Computed values

According to rev-vdW-DF2, the reaction Ru(hfac)2(CO)2(g) + CH3CH2OH(g) → Ru(s) + 2 Hhfac(g) + CH3CHO(g) + 2 CO(g) (Hhfac: hexafluoroacetylacetone (enol), hfac: hexafluoroacetylacetonate) (remark: this method missed its lab check, putting depositions too far uphill) has an electronic energy of reaction of 2.79 eV, a ΔrG at 200 °C, pi = 1 bar for every gas of 0.02 eV, a ΔrG at 300 °C, pi = 1 bar for every gas of -0.50 eV and a ΔrG at 400 °C, pi = 1 bar for every gas of -1.01 eV.
According to RPBE//rev-vdW-DF2, the reaction 1/2 [Cu(iPr-amd)]2(g) + 7/6 AlCl3(g) → Cu(s) + 7/6 AlCl(g) + CH3CH(CH3)NCHCH3(g) + 2/3 CH2CCH2(g) + HCN(g) + 7/3 HCl(g) (iPr-amd: N,N'-diisopropylacetamidinate) (remark: this method missed its lab check, putting depositions too far uphill) has an electronic energy of reaction of 6.33 eV, a ΔrG at 200 °C, pi = 1 bar for every gas of 2.39 eV, a ΔrG at 300 °C, pi = 1 bar for every gas of 1.68 eV and a ΔrG at 400 °C, pi = 1 bar for every gas of 0.96 eV.
At the optB88-vdW//rev-vdW-DF2 level, the reaction Ti(N(CH3)2)3Cp(g) + 2 SiHCl3(g) → TiSi(s) + SiCl4(g) + 4 C2H4(g) + 3 HCN(g) + 2 H2(g) + 2 HCl(g) (remark: this method missed its lab check, putting depositions too far uphill) shows an electronic energy of reaction of 9.65 eV, a ΔrG at 200 °C, pi = 1 bar for every gas of 2.39 eV, a ΔrG at 300 °C, pi = 1 bar for every gas of 1.07 eV and a ΔrG at 400 °C, pi = 1 bar for every gas of -0.23 eV.
At the r2SCAN+rVV10//rev-vdW-DF2 level, the reaction Ru(acac)2(CO)2(g) + Al(CH3)3(g) → RuAl(s) + 9/4 CHCCCH(g) + 6 CO(g) + 37/4 H2(g) (acac: acetylacetonate) (remark: this method missed its lab check, putting depositions too far uphill) shows an electronic energy of reaction of 20.54 eV, a ΔrG at 200 °C, pi = 1 bar for every gas of 8.01 eV, a ΔrG at 300 °C, pi = 1 bar for every gas of 5.90 eV and a ΔrG at 400 °C, pi = 1 bar for every gas of 3.76 eV.
At the rev-vdW-DF2 level, the reaction Cu(P(CH3)3)Cp(g) + 2 AlH3(N(CH3)3)(g) → CuAl(s) + AlCp(g) + 2 N(CH3)3(g) + P(CH3)3(g) + 3 H2(g) (remark: this method missed its lab check, putting depositions too far uphill) shows an electronic energy of reaction of -0.04 eV, a ΔrG at 200 °C, pi = 1 bar for every gas of -2.53 eV, a ΔrG at 300 °C, pi = 1 bar for every gas of -3.00 eV and a ΔrG at 400 °C, pi = 1 bar for every gas of -3.48 eV.
According to optB88-vdW//rev-vdW-DF2, the reaction Ti(C6H6)2(g) + (CH3)2NNH2(g) → TiN(s) + 2 C6H6(g) + HN(CH3)2(g) + 1/2 H2(g) (remark: this method missed its lab check, putting depositions too far uphill) has an electronic energy of reaction of -4.55 eV, a ΔrG at 200 °C, pi = 1 bar for every gas of -5.60 eV, a ΔrG at 300 °C, pi = 1 bar for every gas of -5.79 eV and a ΔrG at 400 °C, pi = 1 bar for every gas of -5.98 eV.
At the optB88-vdW//rev-vdW-DF2 level, the reaction 1/2 [ScBr3]2(g) + 5/4 Si2H6(g) → ScSi(s) + 3/2 SiBr2(g) + 15/4 H2(g) (remark: this method missed its lab check, putting depositions too far uphill) shows an electronic energy of reaction of 3.18 eV, a ΔrG at 200 °C, pi = 1 bar for every gas of 1.05 eV, a ΔrG at 300 °C, pi = 1 bar for every gas of 0.66 eV and a ΔrG at 400 °C, pi = 1 bar for every gas of 0.26 eV.
At the optB88-vdW//rev-vdW-DF2 level, WF6(g) + 6 Al(CH3)3(g) → W(s) + 6 Al(CH3)2F(g) + 3 C2H6(g) (remark: this method missed its lab check, putting depositions too far uphill) shows an electronic energy of reaction of -7.57 eV, a ΔrG at 200 °C, pi = 1 bar for every gas of -8.36 eV, a ΔrG at 300 °C, pi = 1 bar for every gas of -8.57 eV and a ΔrG at 400 °C, pi = 1 bar for every gas of -8.77 eV.
At the r2SCAN+rVV10//rev-vdW-DF2 level, the deposition of solid Pt from one PtF6(g) and 3/2 Si2H6(g), releasing 3 SiF2(g) and 9/2 H2(g) (remark: this method missed its lab check, putting depositions too far uphill) shows an electronic energy of reaction of -11.53 eV, a ΔrG at 200 °C, pi = 1 bar for every gas of -14.94 eV, a ΔrG at 300 °C, pi = 1 bar for every gas of -15.58 eV and a ΔrG at 400 °C, pi = 1 bar for every gas of -16.23 eV.
At the rev-vdW-DF2 level, the reaction Ni(EtCp)2(g) + 5 H2(g) → Ni(s) + 7 C2H4(g) (remark: this method missed its lab check, putting depositions too far uphill) shows an electronic energy of reaction of 1.36 eV, a ΔrG at 200 °C, pi = 1 bar for every gas of 0.29 eV, a ΔrG at 300 °C, pi = 1 bar for every gas of -0.04 eV and a ΔrG at 400 °C, pi = 1 bar for every gas of -0.34 eV.
According to RPBE//rev-vdW-DF2, the reaction Co(iPr-amd)2(g) + 24 N2O(g) → Co(s) + 12 CO2(g) + 4 HCN(g) + 15 H2(g) + 24 N2(g) (iPr-amd: N,N'-diisopropylacetamidinate) (remark: this method missed its lab check, putting depositions too far uphill) has an electronic energy of reaction of -47.54 eV, a ΔrG at 200 °C, pi = 1 bar for every gas of -71.89 eV, a ΔrG at 300 °C, pi = 1 bar for every gas of -76.05 eV and a ΔrG at 400 °C, pi = 1 bar for every gas of -80.29 eV.
At the rev-vdW-DF2 level, the reaction 3 Zn(C2H5)2(g) + MoOCl3(g) → Mo(s) + 3 Zn(C2H5)Cl(g) + 5/2 C2H4(g) + CO(g) + 5/2 H2(g) (remark: this method missed its lab check, putting depositions too far uphill) shows an electronic energy of reaction of 1.59 eV, a ΔrG at 200 °C, pi = 1 bar for every gas of -2.07 eV, a ΔrG at 300 °C, pi = 1 bar for every gas of -2.71 eV and a ΔrG at 400 °C, pi = 1 bar for every gas of -3.34 eV.
At the r2SCAN+rVV10//rev-vdW-DF2 level, the reaction Ru(hfac)2(CO)2(g) → Ru(s) + 13/2 C(s) + 5/2 CF4(g) + 3 CO2(g) + 2 HF(g) (hfac: hexafluoroacetylacetonate) (remark: this method missed its lab check, putting depositions too far uphill) shows an electronic energy of reaction of -4.20 eV, a ΔrG at 200 °C, pi = 1 bar for every gas of -8.84 eV, a ΔrG at 300 °C, pi = 1 bar for every gas of -9.73 eV and a ΔrG at 400 °C, pi = 1 bar for every gas of -10.61 eV.
At the RPBE//rev-vdW-DF2 level, the reaction Ta(N(CH3)2)5(g) + 31/9 [Al(CH3)2Cl]2(g) + 2 H2(g) → Al3Ta(s) + 4/9 Al(CH3)3(g) + 31/9 Al(CH3)Cl2(g) + 5 CH3NCH2(g) + 9 CH4(g) (remark: this method missed its lab check, putting depositions too far uphill) shows an electronic energy of reaction of 1.45 eV, a ΔrG at 200 °C, pi = 1 bar for every gas of -6.68 eV, a ΔrG at 300 °C, pi = 1 bar for every gas of -8.28 eV and a ΔrG at 400 °C, pi = 1 bar for every gas of -9.85 eV.
According to r2SCAN+rVV10//rev-vdW-DF2, the reaction RhH(PF3)4(g) + Al(N(CH3)2)3(g) → RhAl(s) + HN(CH3)2(g) + 4 PF3(g) + 2 CH3NCH2(g) + H2(g) (remark: this method missed its lab check, putting depositions too far uphill) has an electronic energy of reaction of 3.84 eV, a ΔrG at 200 °C, pi = 1 bar for every gas of -1.09 eV, a ΔrG at 300 °C, pi = 1 bar for every gas of -2.01 eV and a ΔrG at 400 °C, pi = 1 bar for every gas of -2.91 eV.
According to optB88-vdW//rev-vdW-DF2, the reaction 9 Cu(P(CH3)3)Cp(g) + 15/2 [AlH(CH3)2]2(g) → Cu9Al4(s) + 3 Al(CH3)2Cp(g) + 8 Al(CH3)3(g) + 6 CpH(g) + 9 P(CH3)3(g) + 9/2 H2(g) (remark: this method missed its lab check, putting depositions too far uphill) has an electronic energy of reaction of -1.29 eV, a ΔrG at 200 °C, pi = 1 bar for every gas of -11.01 eV, a ΔrG at 300 °C, pi = 1 bar for every gas of -12.90 eV and a ΔrG at 400 °C, pi = 1 bar for every gas of -14.76 eV.
According to optB88-vdW//rev-vdW-DF2, the reaction 4 ZrCpCl3(g) + 6 H2(g) + 2 SiH4(g) → ZrSi2(s) + 3 ZrCl4(g) + 10 C2H4(g) (remark: this method missed its lab check, putting depositions too far uphill) has an electronic energy of reaction of 3.12 eV, a ΔrG at 200 °C, pi = 1 bar for every gas of 2.45 eV, a ΔrG at 300 °C, pi = 1 bar for every gas of 2.08 eV and a ΔrG at 400 °C, pi = 1 bar for every gas of 1.73 eV.
According to optB88-vdW//rev-vdW-DF2, the reaction 2 Ni(EtCp)2(g) + 3 AlI3(g) + 5/2 H2(g) → Ni2Al3(s) + 4 cyclo[C(CHCH3)CHCHCHCH](g) + 9 HI(g) (remark: this method missed its lab check, putting depositions too far uphill) has an electronic energy of reaction of 8.38 eV, a ΔrG at 200 °C, pi = 1 bar for every gas of 3.86 eV, a ΔrG at 300 °C, pi = 1 bar for every gas of 3.09 eV and a ΔrG at 400 °C, pi = 1 bar for every gas of 2.31 eV.
At the rev-vdW-DF2 level, the reaction MoH2Cp2(g) + NH3(g) → MoN(s) + 25/6 C2H2(g) + 5/3 CH4(g) (remark: this method missed its lab check, putting depositions too far uphill) shows an electronic energy of reaction of 6.68 eV, a ΔrG at 200 °C, pi = 1 bar for every gas of 3.30 eV, a ΔrG at 300 °C, pi = 1 bar for every gas of 2.67 eV and a ΔrG at 400 °C, pi = 1 bar for every gas of 2.03 eV.